Simulation summary

the Bethe-Salpeter equation (on r2SCAN's bands) predicts that cubic thallous fluoride (Fm-3m, No. 225) has a S_1 exciton binding energy (BSE) of 0.200 eV and an E(first bright exciton) − E(S_1) of 0.000 meV.
the Bethe-Salpeter equation (on r2SCAN's bands) predicts that Zn2BeH2F4 (C2) has a S_1 exciton binding energy (BSE) of 1.831 eV, an E(first bright exciton) − E(S_1) of 0.000 meV, an energy spacing from the lowest singlet exciton (S_1) to the first nondark one of 0.000 meV, a total oscillator strength of the lowest bright exciton of 6.96 per nm³, a f_osc (first bright exciton, optimal polarization) of 20.9 per nm³ and an exciton singlet–triplet splitting of 537.5 meV.
the Bethe-Salpeter equation (on r2SCAN's bands) predicts that rhombohedral Ba2YPaO6 (R-3, No. 148) has a S_1 exciton binding energy (BSE) of 1.410 eV and an exciton singlet–triplet splitting of 293.7 meV.
the Bethe-Salpeter equation (on r2SCAN's bands) gives rhombohedral ordered NaTa0.5Nb0.5O3 (R3, No. 146) (gap: G0W0) a S_1 exciton binding energy (BSE) of 1.609 eV, an E(first bright exciton) − E(S_1) of 128 meV, an energy spacing from the lowest singlet exciton (S_1) to the first nondark one of 0.000 meV, a total oscillator strength of the lowest bright exciton of 0.68 per nm³, a f_osc (first bright exciton, optimal polarization) of 1.0 per nm³ and an exciton singlet–triplet splitting of 233.5 meV.
the Bethe-Salpeter equation (on r2SCAN's bands) gives Cd2Ta(BO3)3 (C2/c) (gap: G0W0) a S_1 exciton binding energy (BSE) of 0.850 eV, an E(first bright exciton) − E(S_1) of 0.000 meV, an energy spacing from the lowest singlet exciton (S_1) to the first nondark one of 0.000 meV, a total oscillator strength of the lowest bright exciton of 0.23 per nm³, a f_osc (first bright exciton, optimal polarization) of 0.7 per nm³ and an exciton singlet–triplet splitting of 105.0 meV.
the Bethe-Salpeter equation (on r2SCAN's bands) gives orthorhombic sodamide (Fddd, No. 70) a S_1 exciton binding energy (BSE) of 0.954 eV, an E(first bright exciton) − E(S_1) of 0.000 meV, an energy spacing from the lowest singlet exciton (S_1) to the first nondark one of 0.000 meV, a total oscillator strength of the lowest bright exciton of 1.31 per nm³, a f_osc (first bright exciton, optimal polarization) of 3.9 per nm³ and an exciton singlet–triplet splitting of 212.4 meV.
the Bethe-Salpeter equation (on r2SCAN's bands) gives Ag2ZrCl6 (P-31m) a S_1 exciton binding energy (BSE) of 0.649 eV, an E(first bright exciton) − E(S_1) of 96 meV, a total oscillator strength of the lowest bright exciton of 0.73 per nm³ and an exciton singlet–triplet splitting of 58.5 meV.
the Bethe-Salpeter equation (on r2SCAN's bands) predicts that triclinic Na3(NH2)2Br (P-1, No. 2) has a S_1 exciton binding energy (BSE) of 0.850 eV, an E(first bright exciton) − E(S_1) of 0.000 meV, a total oscillator strength of the lowest bright exciton of 1.53 per nm³, a f_osc (first bright exciton, optimal polarization) of 4.6 per nm³ and an exciton singlet–triplet splitting of 315.1 meV.
the Bethe-Salpeter equation (on r2SCAN's bands) gives triclinic NO2ClF2 (P1, No. 1) a S_1 exciton binding energy (BSE) of 3.378 eV, an E(first bright exciton) − E(S_1) of 1544 meV, a total oscillator strength of the lowest bright exciton of 0.56 per nm³, a f_osc (first bright exciton, optimal polarization) of 1.7 per nm³ and a ΔE_ST of 1066.1 meV.
the Bethe-Salpeter equation (on r2SCAN's bands) gives tetragonal NH4CuMoS4 (I-4, No. 82) a S_1 exciton binding energy (BSE) of 0.754 eV, an E(first bright exciton) − E(S_1) of 287 meV, an energy spacing from the lowest singlet exciton (S_1) to the first nondark one of 0.000 meV, a total oscillator strength of the lowest bright exciton of 0.52 per nm³, a f_osc (first bright exciton, optimal polarization) of 0.8 per nm³ and an exciton singlet–triplet splitting of 175.0 meV.
the Bethe-Salpeter equation (on r2SCAN's bands) predicts that monoclinic CsSiPTe (C2, No. 5) has a S_1 exciton binding energy (BSE) of 0.496 eV, an E(first bright exciton) − E(S_1) of 0.000 meV, a total oscillator strength of the lowest bright exciton of 0.39 per nm³, a f_osc (first bright exciton, optimal polarization) of 1.2 per nm³ and an exciton singlet–triplet splitting of 131.8 meV.
the Bethe-Salpeter equation (on r2SCAN's bands) gives KIrCdH6 (R3m) a S_1 exciton binding energy (BSE) of 1.185 eV, an E(first bright exciton) − E(S_1) of 290 meV, a total oscillator strength of the lowest bright exciton of 1.65 per nm³ and an exciton singlet–triplet splitting of 122.7 meV.
the Bethe-Salpeter equation (on r2SCAN's bands) predicts that Cs4OCl2 (C2/m) has a S_1 exciton binding energy (BSE) of 0.751 eV and an exciton singlet–triplet splitting of 21.5 meV.
the Bethe-Salpeter equation (on r2SCAN's bands) gives h-BN (P63/mmc) (gap: G0W0) a S_1 exciton binding energy (BSE) of 1.012 eV, an E(first bright exciton) − E(S_1) of 71 meV, an energy spacing from the lowest singlet exciton (S_1) to the first nondark one of 71 meV, a total oscillator strength of the lowest bright exciton of 25.96 per nm³, a f_osc (first bright exciton, optimal polarization) of 38.9 per nm³ and an exciton singlet–triplet splitting of 118.8 meV. In the lab, BN (P63/mmc) shows an exciton binding energy of 130 meV (hexagonal).
the Bethe-Salpeter equation (on r2SCAN's bands) gives orthorhombic SiH2 (Pnma, No. 62) a S_1 exciton binding energy (BSE) of 0.752 eV, an E(first bright exciton) − E(S_1) of 7 meV, a total oscillator strength of the lowest bright exciton of 10.48 per nm³, a f_osc (first bright exciton, optimal polarization) of 31.4 per nm³ and an exciton singlet–triplet splitting of 295.6 meV.
the Bethe-Salpeter equation (on r2SCAN's bands) gives Li2ZnO2 (P42/nmc) a S_1 exciton binding energy (BSE) of 0.496 eV, an E(first bright exciton) − E(S_1) of 0.000 meV, a total oscillator strength of the lowest bright exciton of 2.47 per nm³, a f_osc (first bright exciton, optimal polarization) of 3.7 per nm³ and an exciton singlet–triplet splitting of 104.8 meV.
the Bethe-Salpeter equation (on r2SCAN's bands) gives trigonal CdSb2O6 (P-31m, No. 162) a S_1 exciton binding energy (BSE) of 0.273 eV and an E(first bright exciton) − E(S_1) of 0.000 meV.
the Bethe-Salpeter equation (on r2SCAN's bands) gives spinel-type zinc potassium cyanide (gap: G0W0) a S_1 exciton binding energy (BSE) of 3.573 eV, an E(first bright exciton) − E(S_1) of 462 meV and an energy spacing from the lowest singlet exciton (S_1) to the first nondark one of 462 meV.
the Bethe-Salpeter equation (on r2SCAN's bands) predicts that trigonal strontium metatantalate (P-31m, No. 162) has a S_1 exciton binding energy (BSE) of 1.295 eV, an E(first bright exciton) − E(S_1) of 140 meV, a total oscillator strength of the lowest bright exciton of 0.30 per nm³ and an exciton singlet–triplet splitting of 152.4 meV.
the Bethe-Salpeter equation (on r2SCAN's bands) gives hexagonal RbSb4O6Cl (P6/mmm, No. 191) a S_1 exciton binding energy (BSE) of 0.719 eV, an E(first bright exciton) − E(S_1) of 195 meV, an energy spacing from the lowest singlet exciton (S_1) to the first nondark one of 195 meV, a total oscillator strength of the lowest bright exciton of 4.83 per nm³, a f_osc (first bright exciton, optimal polarization) of 7.2 per nm³ and an exciton singlet–triplet splitting of 589.7 meV.
the Bethe-Salpeter equation (on r2SCAN's bands) predicts that rhombohedral scandium triiodide (R-3, No. 148) (gap: HSE06) has a S_1 exciton binding energy (BSE) of 0.710 eV, an E(first bright exciton) − E(S_1) of 47 meV, a total oscillator strength of the lowest bright exciton of 0.59 per nm³, a f_osc (first bright exciton, optimal polarization) of 0.9 per nm³ and an exciton singlet–triplet splitting of 27.1 meV.